Q: What does RPBE//r2SCAN+rVV10 give for the etch step (*CH2)Si(CH3)3 + H2O(g) → *CH3 + Si(CH3)3(OH)(g) (H2O breaking the last Si-C back bond) on α-cristobalite SiO$_2$(101) surface with 4.9 single silanols/nm² (computational cell spanning 1.63 nm² in the surface plane) (remark: not checked against measurements)?
A: The reactant adsorption energy (negative if bound) is -0.25 eV, the overall reaction energy (isolated reactants to isolated products) is -1.14 eV, the reaction energy from separated reactants to adsorbed products is -1.05 eV and the desorption energy of the gas-phase product is -0.10 eV.